{"formula": "hydroxylated α-Al2O3(0001), with 15.3 bridging OH per nm²", "case": "band of the symmetric Si-C stretch of CH3 bonded to Si (one mode per cell) at the reacting site after the step O-H* + SiMe3(NMe2) → O-SiMe3* + HNMe2, 1.4 nm² cell", "xc": "rev-vdW-DF2", "remark": "such values missed their lab check in r2SCAN+rVV10; the product may have lower forms", "harmonic frequency [cm^-1]": 628}
{"formula": "diamond cubic Si", "sg": "Fd-3m", "case": "nearest-neighbor C_{Si}–Al_{Si} pair, charge -1, C3v symmetry, local vibrational mode: the highest of 2, 2-fold degenerate", "xc": "DFT (r2SCAN)", "harmonic vibrational frequency [cm^-1]": 632, "harmonic vibrational frequency (64-site supercell, single k-point) [cm^-1]": 623, "vibrational frequency in the harmonic approximation with the defect's C labelled as ¹³C rather than ¹²C [cm^-1]": 612}
{"formula": "gaseous IrO2Br⁻", "case": "doublet, anion of: bromodioxoiridium", "xc": "ωB97X-D3(BJ)", "ω_harm (mode 1 of 6, numbered by increasing wavenumber) [cm^-1]": 134, "ω_harm (mode 2 of 6, numbered by increasing wavenumber) [cm^-1]": 164, "ω_harm (mode 3 of 6, numbered by increasing wavenumber) [cm^-1]": 227, "ω_harm (mode 4 of 6, numbered by increasing wavenumber) [cm^-1]": 294, "ω_harm (mode 5 of 6, numbered by increasing wavenumber) [cm^-1]": 904, "ω_harm (mode 6 of 6, numbered by increasing wavenumber) [cm^-1]": 988}
{"formula": "gaseous AlCl(OH)", "case": "name: chloro(hydroxo)aluminium", "xc": "ωB97X-D3(BJ)", "ω_harm (mode 1 of 6, numbered by increasing wavenumber) [cm^-1]": 193, "ω_harm (mode 2 of 6, numbered by increasing wavenumber) [cm^-1]": 338, "ω_harm (mode 3 of 6, numbered by increasing wavenumber) [cm^-1]": 504, "ω_harm (mode 4 of 6, numbered by increasing wavenumber) [cm^-1]": 611, "ω_harm (mode 5 of 6, numbered by increasing wavenumber) [cm^-1]": 854, "ω_harm (mode 6 of 6, numbered by increasing wavenumber) [cm^-1]": 3956}
{"formula": "bixbyite In2O3", "case": "H_{i} center, charge +1, C1 symmetry, local vibrational mode: the 2nd highest of 4, a bend or wag of H across its bond to O", "xc": "HSE06 at r²SCAN's lattice", "harmonic vibrational frequency [cm^-1]": 1036}
{"formula": "α-cristobalite SiO2(101) with a single-silanol density of 4.9 nm⁻²", "case": "band of the rock of CH3 bonded to Ga (3 modes per cell) at the reacting site after the step O-H* + GaMe3 → O-GaMe2* + CH4, 1.6 nm² surface cell", "xc": "r²SCAN+rVV10", "remark": "such values missed their lab check in r2SCAN+rVV10; the product may have lower forms", "mean harmonic wavenumber weighted by IR intensity [cm^-1]": 745, "harmonic band position after H → D exchange [cm^-1]": 581}
{"formula": "β-Si3N4", "case": "nearest-neighbor C_{Si}–C_{N} pair, charge 0, Cs symmetry, local vibrational mode: the 2nd highest of 3, mainly a stretch of N-C, in a phonon gap", "xc": "DFT (r2SCAN)", "remark": "its lab check passed, but had no case like this; may lie within the host's longitudinal optical band", "harmonic vibrational frequency [cm^-1]": 766, "ω_harm (both defect ¹²C → ¹³C) [cm^-1]": 759, "harmonic vibrational frequency with one ¹⁴N atom 1.55 Å from the defect's C replaced by ¹⁵N [cm^-1]": 756}
{"formula": "otherwise H-covered Ge(110)", "case": "band of the bend of GeH bonded to three Ge (2 modes per cell) at the reacting site before the step SiH3CH3(g) → SiH2CH3* + H* (at two bonded surface atoms (bare Ge and bare Ge)), 1.4 nm² cell", "xc": "r²SCAN+rVV10", "mean harmonic wavenumber weighted by IR intensity [cm^-1]": 578, "harmonic band position after H → D exchange [cm^-1]": 412}
{"formula": "beta-Ga2O3", "sg": "C2/m", "case": "C on O's site next to C on O's site, charge -2, at a 3-fold site of O, Ci but nearly C2h symmetry, local vibrational mode: the 3rd highest of 3, shared by the defect's C and C", "xc": "HSE06 at r²SCAN's lattice", "remark": "its lab check passed, but had no case like this; may lie within the host's longitudinal optical band", "harmonic vibrational frequency [cm^-1]": 833}
{"formula": "gaseous Au(CO)⁻", "case": "singlet, anion of: carbonylgold", "xc": "ωB97X-D3(BJ)", "ω_harm (mode 1 of 3, numbered by increasing wavenumber) [cm^-1]": 47, "ω_harm (mode 2 of 3, numbered by increasing wavenumber) [cm^-1]": 226, "ω_harm (mode 3 of 3, numbered by increasing wavenumber) [cm^-1]": 2105}
{"formula": "clean Si0.5Ge0.5(001)-2×1", "case": "band of the Si-Ge stretch of GeH3 bonded to Si (mixed with the motion of the slab's own bonds; one mode per cell) at the reacting site after the step GeH4(g) → GeH3* + H* (at the two atoms of one dimer (bare Si and bare Si)), 2.5 nm² cell", "xc": "DFT (PBEsol)", "remark": "the product may have lower forms", "harmonic frequency [cm^-1]": 406}
{"formula": "zinc blende CdTe", "sg": "F-43m", "case": "nearest-neighbor H_{i}–As_{Te} pair, charge 0, C3v symmetry, local vibrational mode: the 3rd highest of 3, mostly of atoms other than the defect's H, 2-fold degenerate", "xc": "PBEsol at r²SCAN's lattice", "harmonic vibrational frequency (64-site supercell, single k-point) [cm^-1]": 195}